1. Sn9Bi6OSe2 in Cm, (11-1) surface: r²SCAN (remark: perhaps lowered by a distortion) surface energy per unit area 0.4 J/m2
2. TiWC2 in P63/mmc, (10-10) surface: r²SCAN surface energy per unit area 2.9 J/m2
3. (101)-oriented Ga₂SiTe surface in I4̄2d: r2SCAN+rVV10 surface energy per unit area 0.8 J/m2
4. (0001)-oriented Tl₂O surface in P6₃/mmc: r2SCAN+rVV10 surface energy per unit area 0.2 J/m2
5. (201̄)-oriented CuH₂S₄ surface in C2/m: r2SCAN+rVV10 surface energy per unit area 0.2 J/m2
6. (110)-oriented TaRbTeO₆ surface in Imma: r²SCAN surface energy per unit area 1.2 J/m2
7. (001)-oriented Li₂₃N₈H surface in Pmn2₁: r²SCAN surface energy per unit area 0.6 J/m2
8. (111)-oriented BiK₃O surface in P1: r²SCAN surface energy per unit area 0.2 J/m2